β-Si₃N₄(0001), surface coverage 6.0 NH₂ nm⁻² and 6.0 NH nm⁻², reaction Hf-N-H* + SiH2Cl2 → Hf-N-SiH2Cl* + HCl (next cycle's ligand exchange; following N-H* + HfCl4 → N-HfCl3* + HCl and then N-HfCl3* + NH3 → N-HfCl2(NH2)* + HCl and then N-HfCl2(NH2)* + NH3 → N-HfCl(NH2)2* + HCl and then N-HfCl(NH2)2* + NH3 → N-Hf(NH2)3* + HCl; the grafted Hf is bonded to one N and two NH2 of the surface), in-plane supercell area 1.50 nm²; HSE06-D3(BJ)//r2SCAN+rVV10 (remark: not checked against measurements; other bonds change too); overall reaction energy, from separated reactants to separated products: -0.22 eV; reaction energy excluding product desorption (separated reactants to adsorbed products): -1.30 eV; E_des (product): 1.08 eV
bond scission of adsorbed CH₂CHCHO that gives CH₂CHCO* and H* on ruthenium (0001); rev-vdW-DF2 (remark: not checked against measurements); reaction energy for separately adsorbed reactants and products: -0.35 eV
CCC(a) → C2(a) + C(a), NiAl(110), Al/Ni termination; r2SCAN+rVV10//rev-vdW-DF2 (remark: not checked against measurements); reaction energy for separately adsorbed reactants and products: -0.51 eV
bond scission of adsorbed SiHCl that gives SiCl* and H* on molybdenum (321); optB88-vdW//rev-vdW-DF2 (remark: not checked against measurements); reaction energy for separately adsorbed reactants and products: -0.51 eV
surface reaction SiCl₃N(CH₃)₂(ad) → N(CH₃)₂(ad) + SiCl₃(ad) on Si-terminated MoSi₂(101̄1) (hexagonal phase); RPBE//rev-vdW-DF2 (remark: not checked against measurements); reaction energy for separately adsorbed reactants and products: -0.18 eV
elementary step CH₃CH₂CH₂CH₂* + * → CH₃CH₂CH₂CH* + H* on NbSi₂(101̄2) with Si termination; optB88-vdW//rev-vdW-DF2 (remark: not checked against measurements); reaction energy for separately adsorbed reactants and products: 0.09 eV
amorphous SiO₂ surface bearing 4.1 OH groups per nm², reaction O-H* + Hf(NMe2)4 → O-Hf(NMe2)3* + HNMe2 (Hf(NMe2)4 = tetrakis(dimethylamido)hafnium) at a full inhibitor layer of pivalic acid (bound by tBuCOOH + OH* → C5H9O2* + H2O; 2.8 per nm²), less one molecule per cell,, in-plane cell area 1.45 nm²; HSE06-D3(BJ)//r2SCAN+rVV10 (remark: not checked against measurements; one patch of a glass that a learned potential made; the slab has a lower form); ΔE, separated reactants → adsorbed products: -1.97 eV; energy of the separated products relative to the separated reactants: -1.36 eV
loss of one I atom from adsorbed SiF₃I to the Ni/Si-terminated NiSi(111) surface, leaving SiF₃* and I*; r2SCAN+rVV10//rev-vdW-DF2 (remark: not checked against measurements); reaction energy for separately adsorbed reactants and products: -1.68 eV
Ru(CO)₄* ⟶ Ru(CO)₃* + CO* dissociation on the mixed Ru/Si-terminated (110) facet of RuSi (CsCl type); optB88-vdW//rev-vdW-DF2 (remark: this method puts whole depositions too far uphill); reaction energy for separately adsorbed reactants and products: -0.38 eV
a-HfO₂ surface, OH coverage 6.7 nm⁻², etch step *Hf + *OH + HF(g) → *Hf-F + H2O(g) (HF turning OH into H2O), 1.19 nm² slab cell; HSE06-D3(BJ)//r2SCAN+rVV10 (remark: not checked against measurements; one patch of a glass that a learned potential made; other bonds change too); net reaction energy including product desorption, relative to the separated reactants: -0.55 eV; E(adsorbed products) − E(separated reactants): -1.40 eV
amorphous Al₂O₃ surface bearing 7.2 OH groups per nm², reaction MoCl5 → MoCl4* + Cl* at a full inhibitor layer of hexafluoroacetylacetone (enol) (bound by Hhfac + OH* → C5HO2F6* + H2O; 2.7 per nm²), in-plane cell area 1.11 nm²; rev-vdW-DF2//r2SCAN+rVV10 (remark: not checked against measurements; a product has no bond to the surface, and might desorb; a surface atom is drawn up, over an unknown barrier; one patch of a glass that a learned potential made; other bonds change too; the slab has a lower form); ΔE, separated reactants → adsorbed products: 0.07 eV
the reaction NH2N* → NHN* + H* on W(110); r2SCAN+rVV10//rev-vdW-DF2 (remark: not checked against measurements); reaction energy for separately adsorbed reactants and products: -0.77 eV